Computed values

According to ωB97X-D3(BJ), the homogeneous gas reaction in which IrCl3 and Al(CH3)3 swap ligands to yield Ir(CH3)Cl2 and Al(CH3)2Cl has an interatomic distance R(Ir-C) of the newly created bond in the first product of 2.01 Å, a Mayer bond order of the new Ir-C bond in the first product of 1.03, a q<sub>Hirshfeld</sub>(Ir) in product 1 of 0.26 e, an Al-Cl bond length in the second product (bond formed by the reaction) of 2.11 Å, a Mayer bond order of the new Al-Cl bond in the second product of 1.14 and a partial atomic charge of aluminum in the second product (Hirshfeld method) of 0.58 e.
At the ωB97X-D3(BJ) level, gaseous Ir(CO)(PMe3) (name: carbonyl(trimethylphosphine)iridium) shows an Ir–C interatomic distance (central atom to ligand) of 1.876 Å, a distance between Ir and P of 2.326 Å and a C–Ir–P angle of 178 °.
According to ωB97X-D3(BJ), the gas-phase ligand exchange Ir(MeCp)(cod) + Al(CH3)3 → Ir(CH3)(cod) + Al(MeCp)(CH3)2 (cod: 1,5-cyclooctadiene) has a reacting Ir-C bond length in reactant 1 of 2.20 Å, a Mayer's bond order for the reacting iridium-carbon bond in the first-listed reactant of 1.95, an atomic charge of Ir in the first reactant from Hirshfeld population analysis of 0.19 e, a bond distance d(Al–C) (reactant 2, reacting bond) of 1.96 Å, a Mayer bond order in reactant 2 of the Al–C bond involved in the reaction of 1.05 and a q<sub>Hirshfeld</sub>(Al) in reactant 2 of 0.59 e.
At the ωB97X-D3(BJ) level, the gas-phase ligand exchange IrCp(CO)2 + Al(CH3)3 → Ir(CH3)(CO)2 + Al(CH3)2Cp shows an interatomic distance R(Ir-C) of the newly created bond in the first product of 2.06 Å, a Mayer bond order of the new Ir-C bond in the first product of 0.90, a q<sub>Hirshfeld</sub>(Ir) in product 1 of 0.12 e, an Al-C bond length in the second product (bond formed by the reaction) of 2.26 Å, a Mayer bond order of the new Al-C bond in the second product of 1.88 and a partial atomic charge of aluminum in the second product (Hirshfeld method) of 0.50 e.
At the ωB97X-D3(BJ) level, gaseous Ir(C2H4) (name: (ethylene)iridium) shows an Ir–C interatomic distance (central atom to ligand) of 2.029 Å.
According to ωB97X-D3(BJ), the transition state of the gas-phase protolysis IrCp(CO)2 + HI → IrI(CO)2 + CpH (singlet path) has a bond-breaking Ir···C distance of 2.25 Å, a Mayer bond order of the scissile iridium–carbon bond of 1.78, a bond-breaking H···I distance of 2.08 Å, a Mayer bond order of the scissile hydrogen–iodine bond of 0.46, a forming Ir–I bond length of 3.67 Å and a Mayer's bond order for the nascent iridium-iodine bond of 0.14.
At the ωB97X-D3(BJ) level, the transition state of the gas-phase silylation IrCp(CO)2 + SiH4 → Ir(SiH3)(CO)2 + CpH (step 1 of the 2-step singlet mechanism) shows an Ir–C distance (bond broken in the reaction) of 2.13 Å, a MBO of the Ir–C bond that breaks in the reaction of 1.66, a H–Si distance (bond broken in the reaction) of 1.55 Å, a MBO of the H–Si bond that breaks in the reaction of 0.77, a d(Ir–Si) for the bond formed by the reaction of 2.78 Å and a Mayer bond index of the Ir-Si bond that the reaction creates of 0.25.
According to ωB97X-D3(BJ), the product complex of the gas-phase protolysis Ir(C2H4)2Cp + N2H4 → Ir(NH2NH)(C2H4)2 + CpH (singlet) has an Ir–C distance (bond broken in the reaction) of 2.17 Å, a MBO of the Ir–C bond that breaks in the reaction of 1.30, a H–N distance (bond broken in the reaction) of 2.61 Å, a MBO of the H–N bond that breaks in the reaction of 0.00, a d(Ir–N) for the bond formed by the reaction of 2.05 Å and a Mayer bond index of the Ir-N bond that the reaction creates of 1.23.
At the ωB97X-D3(BJ) level, the gas-phase protolysis Ir(C2H4)2Cp + N2H4 → Ir(NH2NH)(C2H4)2 + CpH shows a reacting Ir-C bond length in reactant 1 of 2.19 Å, a Mayer's bond order for the reacting iridium-carbon bond in the first-listed reactant of 1.98, an atomic charge of Ir in the first reactant from Hirshfeld population analysis of 0.20 e, a bond distance d(H–N) (reactant 2, reacting bond) of 1.02 Å and a Mayer bond order in reactant 2 of the H–N bond involved in the reaction of 0.99.
At the ωB97X-D3(BJ) level, the gas-phase protolysis Ir(EtCp)(chd) + CH3OH → Ir(CH3O)(chd) + EtCpH (EtCpH: 1-ethylcyclopentadiene, chd: 1,3-cyclohexadiene) shows a reacting Ir-C bond length in reactant 1 of 2.19 Å, a Mayer's bond order for the reacting iridium-carbon bond in the first-listed reactant of 2.12, an atomic charge of Ir in the first reactant from Hirshfeld population analysis of 0.15 e, a bond distance d(H–O) (reactant 2, reacting bond) of 0.96 Å and a Mayer bond order in reactant 2 of the H–O bond involved in the reaction of 0.98.
At the ωB97X-D3(BJ) level, the transition state of the gas-phase protolysis Ir(EtCp)(chd) + HI → Ir(chd)I + EtCpH (singlet path; EtCpH: 1-ethylcyclopentadiene, chd: 1,3-cyclohexadiene) shows a bond-breaking Ir···C distance of 2.20 Å, a Mayer bond order of the scissile iridium–carbon bond of 1.79, a bond-breaking H···I distance of 2.52 Å, a Mayer bond order of the scissile hydrogen–iodine bond of 0.19, a forming Ir–I bond length of 3.92 Å and a Mayer's bond order for the nascent iridium-iodine bond of 0.12.
At the ωB97X-D3(BJ) level, gaseous Ir(CO)4⁻ (singlet, anion of: tetracarbonyliridium) shows an Ir–C interatomic distance (central atom to ligand) of 1.908 Å, a smallest C–Ir–C bond angle of 109 ° and a widest C–Ir–C angle of 110 °.
According to ωB97X-D3(BJ), the gas-phase protolysis Ir(C2H4)2Cp + CH3OH → Ir(C2H4)2(CH3O) + CpH has a reacting Ir-C bond length in reactant 1 of 2.19 Å, a Mayer's bond order for the reacting iridium-carbon bond in the first-listed reactant of 1.98, an atomic charge of Ir in the first reactant from Hirshfeld population analysis of 0.20 e, a bond distance d(H–O) (reactant 2, reacting bond) of 0.96 Å and a Mayer bond order in reactant 2 of the H–O bond involved in the reaction of 0.98.
At the ωB97X-D3(BJ) level, the product complex of the gas-phase protolysis Ir(EtCp)(chd) + HI → Ir(chd)I + EtCpH (singlet; EtCpH: 1-ethylcyclopentadiene, chd: 1,3-cyclohexadiene) shows an Ir–C distance (bond broken in the reaction) of 2.14 Å, a MBO of the Ir–C bond that breaks in the reaction of 2.13, a H–I distance (bond broken in the reaction) of 2.76 Å, a MBO of the H–I bond that breaks in the reaction of 0.00, a d(Ir–I) for the bond formed by the reaction of 2.66 Å and a Mayer bond index of the Ir-I bond that the reaction creates of 0.77.
At the ωB97X-D3(BJ) level, the transition state for the gas-phase silylation reaction Ir(CH<sub>2</sub>CHCH<sub>2</sub>)(CO)<sub>3</sub> + SiH<sub>4</sub> → Ir(SiH<sub>3</sub>)(CO)<sub>3</sub> + CH<sub>3</sub>CHCH<sub>2</sub> (step 2 of the 2-step singlet mechanism) shows an Ir–C distance (bond broken in the reaction) of 2.34 Å, a MBO of the Ir–C bond that breaks in the reaction of 0.46, a H–Si distance (bond broken in the reaction) of 2.71 Å, a MBO of the H–Si bond that breaks in the reaction of 0.03, a d(Ir–Si) for the bond formed by the reaction of 2.43 Å and a Mayer bond index of the Ir-Si bond that the reaction creates of 0.78.
According to ωB97X-D3(BJ), gaseous Ir(C5Me5)⁻ (quartet, anion of: (pentamethylcyclopentadienyl)iridium) has an Ir–C interatomic distance (central atom to ligand) of 2.239 Å.